Calculated properties

r2SCAN+rVV10 run on PtSbTe (P213, cubic) finished: net magnetic moment μ = 0.00 μ_B/atom
r²SCAN run on TiNi3H4 (Pm-3m, cubic) finished: net magnetic moment μ = 0.00 μ_B/atom
r²SCAN run on Th2Ag (I4/mcm) finished: net magnetic moment μ = 0.00 μ_B/atom
r²SCAN run on Ni2CuAl (Fm-3m, cubic) finished: net magnetic moment μ = 0.08 μ_B/atom
r2SCAN+rVV10 run on KCdAs (P4/nmm, tetragonal) finished: net magnetic moment μ = 0.00 μ_B/atom
r²SCAN run on ScB2C (R-3m, rhombohedral) finished: net magnetic moment μ = 0.00 μ_B/atom
r²SCAN run on LiCaPd2Sb2 (P-3m1, trigonal) finished: net magnetic moment μ = 0.00 μ_B/atom
r²SCAN run on Ca4LaO(BO3)3 (Cm, monoclinic) finished: net magnetic moment μ = 0.00 μ_B/atom
r2SCAN+rVV10 run on gamma-PdCl2 (P21/c, monoclinic) finished: net magnetic moment μ = 0.00 μ_B/atom
r2SCANh run on LiInSi2As4 (I-4, tetragonal) finished: net magnetic moment μ = 0.00 μ_B/atom
r²SCAN run on Li2SrSi (Pmmn, orthorhombic) finished: net magnetic moment μ = 0.00 μ_B/atom
r²SCAN run on LaAuGeH (P-3m1, trigonal) finished: net magnetic moment μ = 0.00 μ_B/atom
r²SCAN run on Pd5InSb (P4/mmm, tetragonal) finished: net magnetic moment μ = 0.00 μ_B/atom
r²SCAN run on KSrHg2 (P4/mmm) finished: net magnetic moment μ = 0.00 μ_B/atom
r²SCAN run on K8Sb2S9 (P-3m1, trigonal) finished: net magnetic moment μ = 0.00 μ_B/atom
r²SCAN run on RhPt (P4/mmm) finished: net magnetic moment μ = 0.00 μ_B/atom
r²SCAN run on SnSi2N4 (Fd-3m, cubic) finished: net magnetic moment μ = 0.00 μ_B/atom
r2SCAN+rVV10 run on KTeSe (P41212, tetragonal) finished: net magnetic moment μ = 0.00 μ_B/atom
BEEF-vdW run on GaThSbO6 (P312, trigonal) finished: net magnetic moment μ = 0.00 μ_B/atom
r²SCAN run on Co2VSn (Fm-3m) finished: net magnetic moment μ = 0.75 μ_B/atom; vs experimental value: saturation moment per atom = 0.302 μB (L2_1 Heusler)
r²SCAN run on NaRh2O3(OH) (P21/m) finished: net magnetic moment μ = 0.00 μ_B/atom
r²SCAN run on SrPd2Cd2 (Pnma, orthorhombic) finished: net magnetic moment μ = 0.00 μ_B/atom
r²SCAN run on PbLa3BiO4(SO4)S2 (Cc, monoclinic) finished: net magnetic moment μ = 0.00 μ_B/atom
HSE06 run on ScGa3O3N2 (P63/mmc, hexagonal) finished: net magnetic moment μ = 0.00 μ_B/atom